DFT results

orthorhombic Hf3WO8 [C222, #21]
functional: DFT (r2SCAN)
remark: doubtful: a missing or small moment may come from starting with too little spin, or none
DOS near E_F (about ±0.4 eV): 0.556 states/eV per atom

Fe2AlO4 spinel
functional: DFT (PBE)
DOS near E_F (about ±0.4 eV): 0.376 states/eV per atom
largest atomic spin magnetic moment: 3.976 μB

orthorhombic Sr2CaPb3O9 [Cmmm, #65]
functional: DFT (PBEsol)
remark: doubtful
DOS near E_F (about ±0.4 eV): 0.059 states/eV per atom

orthorhombic HfWTi2O8 [Cmmm, #65], ε_[100] = -1%, uniaxial
functional: DFT (PBEsol)
DOS near E_F (about ±0.4 eV): 0.493 states/eV per atom
spin polarization near the Fermi level: 20.71 %
largest atomic spin magnetic moment: 0.291 μB

trigonal GeSi5C5Sn [P3m1, #156]
functional: rev-vdW-DF2
DOS near E_F (about ±0.4 eV): 0.153 states/eV per atom

hexagonal Ta5N6 [P6_3/mcm, #193]
functional: DFT (PBE)
remark: doubtful
DOS near E_F (about ±0.4 eV): 0.276 states/eV per atom

trigonal HfZrMoN3 [P3m1, #156], (0001)-plane biaxial strain: -1.2%
functional: DFT (LDA)
DOS near E_F (about ±0.4 eV): 0.408 states/eV per atom
ΔE vs. the undeformed cell: 5.827 meV per atom
mean in-plane stress (negative in compression): -7.165 GPa

TiPtSi2 [Pm], +3% uniaxial strain along [100]
functional: DFT (PBE)
DOS near E_F (about ±0.4 eV): 0.621 states/eV per atom